At the PBEsol level, the (001) surface of Ru3Rh2CoAl6 (Immm) (6.3 Å film) shows a surface energy of 2.46 J/m2.
According to PBEsol, a (110) slab of In2GaTe3 (I4/mmm) (film 6.1 angstroms in thickness) has a surface energy of 0.18 J/m2.
At the MACE-MPA-0 (machine-learned potential) level, a (010) slab of YNbN2O (Pmc2_1) (film 6.2 angstroms in thickness) shows a surface energy of 0.80 J/m2.
Experiment gives CeO2 (Fm-3m) a mean surface energy of 0.86 J/m² (surface enthalpy, hydrated surface, averaged over facets, calorimetry on nanoparticles). At the CHGNet 0.3.0 (machine-learned potential) level, a (111) slab of ceria (cerium(IV) oxide) (film 12.5 angstroms in thickness) shows a surface energy of 0.60 J/m2.